Simulation summary

Calculations on Ni in place of one Si atom 0.4 Å below the Si-terminated NbSi2(10-12) surface (Ni relaxes off the site) with rev-vdW-DF2 (remark: this method missed its lab check on pure metals) yield a ΔE_subst with ferromagnetic Ni(s) as source and Si(s) as sink of 1.21 eV and an E_seg (vs. equivalent site 4.1 Å deep, negative when this site is preferred) of -0.07 eV.
Calculations on Si in place of one Ti atom in the top plane of the Si/Ti-terminated C54-TiSi2(131) surface (lattice constants ordered a < b < c) with BEEF-vdW on rescaled rev-vdW-DF2 geometries (remark: the same calculation in rev-vdW-DF2 missed its lab check on pure metals) yield an energy to replace one titanium atom with silicon using the elemental solids as reservoirs of 1.41 eV and an E_seg (vs. equivalent site 4.6 Å deep, negative when this site is preferred) of -2.44 eV.
With rev-vdW-DF2, we obtain for Cu substituting for one Mo atom at a depth of 4.6 Å in Mo(100) (remark: this method missed its lab check on pure metals) an energy to replace one molybdenum atom with copper using the elemental solids as reservoirs of 1.29 eV.
With BEEF-vdW on rescaled rev-vdW-DF2 geometries, we obtain for Ni substituting for one Ru atom at a depth of 3.0 Å in Ru(10-10) (remark: the same calculation in rev-vdW-DF2 missed its lab check on pure metals) a ΔE_subst with ferromagnetic Ni(s) as source and Ru(s) as sink of 0.43 eV and an E_seg (vs. equivalent site 4.6 Å deep, negative when this site is preferred) of 0.12 eV.
With rev-vdW-DF2, we obtain for substitutional As at a top-layer Ru site of Al/Ru-terminated RuAl(110) (remark: this method missed its lab check on pure metals) a reaction energy of As-for-Ru substitution by AsH3 gas, with 3/2 H2(g) and solid Ru as by-products of -1.71 eV and an E_seg (vs. equivalent site 4.2 Å deep, negative when this site is preferred) of -2.15 eV.
Calculations on Ga replacing one Si atom in the outermost atomic layer of the Si-terminated (112) surface of tetragonal WSi2 with rev-vdW-DF2 (remark: this method missed its lab check on pure metals) yield a reaction energy of Ga-for-Si substitution by GaH3 gas, with 3/2 H2(g) and solid Si as by-products of -1.83 eV and an E_seg (vs. equivalent site 4.4 Å deep, negative when this site is preferred) of -0.98 eV.
With r2SCAN+rVV10 on rescaled rev-vdW-DF2 geometries, we obtain for iodine replacing one host atom in the outermost plane of the rhodium (111) surface (iodine relaxes away from the ideal site) (remark: the same calculation in rev-vdW-DF2 missed its lab check on pure metals; the slab may have a lower magnetic state) a formation energy of substitutional I on the Rh site relative to HI(g) − 1/2 H2(g) and Rh(s) of -1.13 eV and an E_seg (vs. equivalent site 4.3 Å deep, negative when this site is preferred) of -3.61 eV.
With BEEF-vdW on rescaled rev-vdW-DF2 geometries, we obtain for substitutional Cl on one Si site 2.5 Å below the Si-terminated (112) surface of tetragonal MoSi2 (remark: the same calculation in rev-vdW-DF2 missed its lab check on pure metals; metastable, as a structure with a displaced host atom lies lower) a formation energy of substitutional Cl on the Si site relative to HCl(g) − 1/2 H2(g) and Si(s) of 3.85 eV and an E_seg (vs. equivalent site 4.4 Å deep, negative when this site is preferred) of -0.17 eV.
With RPBE on rescaled rev-vdW-DF2 geometries, we obtain for W in place of one Si atom 0.4 Å below the Si-terminated TaSi2(10-12) surface (remark: the same calculation in rev-vdW-DF2 missed its lab check on pure metals) an energy to replace one silicon atom with tungsten using the elemental solids as reservoirs of 2.72 eV and an E_seg (vs. equivalent site 4.2 Å deep, negative when this site is preferred) of 0.45 eV.
Calculations on boron replacing one host atom in the outermost plane of the iridium (111) surface (boron relaxes away from the ideal site) with rev-vdW-DF2 (remark: this method missed its lab check on pure metals) yield a reaction energy of B-for-Ir substitution by BH3 gas, with 3/2 H2(g) and solid Ir as by-products of -0.02 eV and an E_seg (vs. equivalent site 4.4 Å deep, negative when this site is preferred) of -0.73 eV.
Calculations on a single Br-for-Ni substitution 2.1 Å under the mixed Al–Ni termination of NiAl(110) with RPBE on rescaled rev-vdW-DF2 geometries (remark: the same calculation in rev-vdW-DF2 missed its lab check on pure metals; metastable, as a structure with a displaced host atom lies over 1 eV lower) yield a ΔE_sub for μ(Br) = E(HBr gas) − ½ E(H2 gas) and μ(Ni) = E(FM solid Ni) of 4.54 eV and an E_seg (vs. equivalent site 4.2 Å deep, negative when this site is preferred) of -0.73 eV.
With BEEF-vdW on rescaled rev-vdW-DF2 geometries, we obtain for P_Rh in RhSi(011) (structure type MnP, Si termination, depth 0.5 Å) (off-site relaxation of P, indices for a cell with b < a < c) (remark: the same calculation in rev-vdW-DF2 missed its lab check on pure metals) a reaction energy of P-for-Rh substitution by PH3 gas, with 3/2 H2(g) and solid Rh as by-products of 1.47 eV.
Calculations on Mo in place of one W atom 2.2 Å below the W(110) surface with r2SCAN+rVV10 on rescaled rev-vdW-DF2 geometries (remark: the same calculation in rev-vdW-DF2 missed its lab check on pure metals) yield an energy to replace one tungsten atom with molybdenum using the elemental solids as reservoirs of -0.04 eV and an E_seg (vs. equivalent site 4.4 Å deep, negative when this site is preferred) of -0.01 eV.
With BEEF-vdW on rescaled rev-vdW-DF2 geometries, we obtain for substitutional Hf on one Si site 1.9 Å below the Si-terminated PtSi(011) surface (indices refer to a cell with b < a < c) (remark: the same calculation in rev-vdW-DF2 missed its lab check on pure metals) an energy to replace one silicon atom with hafnium using the elemental solids as reservoirs of 0.27 eV and an E_seg (vs. equivalent site 5.1 Å deep, negative when this site is preferred) of 0.05 eV.
Calculations on Hf in place of one Si atom 4.9 Å below the Ni/Si-terminated NiSi(111) surface (axes b < a < c) with rev-vdW-DF2 (remark: this method missed its lab check on pure metals) yield an energy to replace one silicon atom with hafnium using the elemental solids as reservoirs of 0.52 eV.
With RPBE on rescaled rev-vdW-DF2 geometries, we obtain for Ti substituting for one Cu atom at a depth of 3.7 Å in Cu(110) (remark: the same calculation in rev-vdW-DF2 missed its lab check on pure metals) an energy to replace one copper atom with titanium using the elemental solids as reservoirs of 0.26 eV.
Calculations on substitutional Mo at the Si site 0.4 Å below the Sc-terminated ScSi(010) surface (axes c < a < b) with rev-vdW-DF2 (remark: this method missed its lab check on pure metals; run without spin, though it may be magnetic) yield an energy to replace one silicon atom with molybdenum using the elemental solids as reservoirs of 2.99 eV and an E_seg (vs. equivalent site 5.4 Å deep, negative when this site is preferred) of -0.23 eV.
Calculations on substitutional As on one Si site 6.1 Å below the Si-terminated CoSi2(111) surface with rev-vdW-DF2 (remark: this method missed its lab check on pure metals; the thin clean slab is slightly more stable with its upper planes slid) yield a reaction energy of As-for-Si substitution by AsH3 gas, with 3/2 H2(g) and solid Si as by-products of -0.04 eV.
With rev-vdW-DF2, we obtain for S substituting for one Co atom at a depth of 3.0 Å in Co/Si-terminated CoSi(100) (sulfur relaxes away from the ideal site) (remark: this method missed its lab check on pure metals; the clean slab may be magnetic) a substitutional formation energy (S from H2S(g) − H2(g), Co to ferromagnetic solid Co) of 3.26 eV.
Calculations on N in place of one Pt atom 4.6 Å below the Pt(111) surface (N relaxes off the site) with r2SCAN+rVV10 on rescaled rev-vdW-DF2 geometries (remark: the same calculation in rev-vdW-DF2 missed its lab check on pure metals) yield a reaction energy of N-for-Pt substitution by NH3 gas, with 3/2 H2(g) and solid Pt as by-products of 3.34 eV.
Calculations on substitutional Sb at the Mo site 4.1 Å below the Si-terminated Mo3Si(110) surface with BEEF-vdW on rescaled rev-vdW-DF2 geometries (remark: the same calculation in rev-vdW-DF2 missed its lab check on pure metals) yield a reaction energy of Sb-for-Mo substitution by SbH3 gas, with 3/2 H2(g) and solid Mo as by-products of 1.66 eV.